Computed values

Compound  Case  Functional  Remark  Change on doping in the vacuum-level step (polarization's positive face minus polarization's negative face) [eV]
freestanding (001)-oriented Hf$_{0.5}$Zr$_{0.5}$O$_{2}$ thin film 6 cation layers thick, cut from the ferroelectric orthorhombic Pca2_1 phase  polar axis c, Hf and Zr in alternate planes, 1×2 cell, with 2 × (OH⁻ added on the positive face and H⁺ added on the negative face), doped with 2 Y for Hf and 1 O vacancy per 53 Å² cell, dopants in the outermost cation layer at the polarization's negative face  PBEsol on r2SCAN+rVV10 geometries  not checked against measurements; sensitive to the arrangement of H  -0.75